Calculated properties

At the r²SCAN level, interstitial F at the Σ5 (310)[001] symmetric tilt grain boundary in fluorite CoSi2 (most stable interstitial site that displaces no host atom, one solute atom per 0.89 nm²) (remark: not checked against measurements) shows a segregation energy from its most stable form, which pushes one Co off its site into an interstice, in bulk CoSi2 (negative if bound) of -1.30 eV. According to PBEsol, the N interstitial at the CoSi₂(111)/3C-SiC(111) coincidence interface with both sides Si-terminated (area per solute 1.10 nm², supercell with 9:13 surface cells, rotation angle 13.9°, in-plane strains in SiC of 1.5% and 1.5%) (remark: not checked against measurements; an idealized interface, with no sites tried inside the SiC) has a segregation energy from its most stable form, which pushes one Co off its site into an interstice, in bulk CoSi2 (negative if bound) (most stable site) of -1.77 eV. According to PBEsol, interstitial C at the coincidence interface of Si-terminated CoSi2(111) with N-terminated wurtzite AlN(000-1) (one solute atom per 1.10 nm², matched at 9:13 surface cells, rotated by 13.9°, AlN strained by 0.7% and 0.7%) (remark: not checked against measurements; an idealized interface, with no sites tried inside the AlN; it's nearly two separate defects in one place) has a segregation energy from its most stable form, which pushes one Co off its site into an interstice, in bulk CoSi2 (negative if bound) (most stable site) of -1.60 eV.